{"compound": "orthorhombic In5Zn3Sr2", "space_group": "Ibam", "system": "(120) surface", "method": "r2SCAN", "surface energy σ [J m-2]": 0.71}
{"compound": "DyPaO4", "space_group": "P4/mmm", "system": "(101) surface", "method": "r2SCAN", "surface energy σ [J m-2]": 0.97}
{"compound": "monoclinic Sc5NSe5", "space_group": "C2/m", "method": "PBEsol", "net magnetization [μ_B/atom]": 0.00}
{"compound": "trigonal Ta2SbO6F3", "space_group": "P-3c1", "method": "r2SCAN", "E_f [eV/atom]": -2.79}
{"compound": "hexagonal Al3Pt2Er", "space_group": "P6/mmm", "method": "r2SCAN", "volumetric mass density [g cm⁻³]": 10.20, "energy above the lowest-energy combination of other phases [meV/atom]": -20, "Fermi-level density of states [per eV per atom]": 0.30}
{"compound": "tetragonal CdMgTeS", "space_group": "I4/mmm", "method": "r2SCAN", "volumetric mass density [g cm⁻³]": 4.09, "energy above the lowest-energy combination of other phases [meV/atom]": 279, "cohesive energy Ec [eV/atom]": 2.85}
{"compound": "chalcopyrite AlGaN2", "method": "HSE06 with spin-orbit coupling where it matters, at 300 K", "conduction-band DOS effective mass from HSE06 [m_e]": 0.26}
{"compound": "cubic IrSi2", "space_group": "Fm-3m", "system": "(111) surface", "method": "r2SCAN", "E_vac − EF [eV]": 5.09}
{"compound": "SrFe2OS2", "space_group": "Pmmn", "method": "HSE06", "computed band gap [eV]": 2.46}
{"compound": "orthorhombic InScO3", "space_group": "Ibca", "method": "r2SCAN", "E_f [eV/atom]": -2.82}
{"compound": "orthorhombic BeZnGeSiN4", "space_group": "Pmc2_1", "method": "HSEsol", "E_f [eV/atom]": -0.85}
{"compound": "orthorhombic MgAlO4B", "space_group": "Pmc2_1", "method": "HSE06", "computed band gap [eV]": 5.74}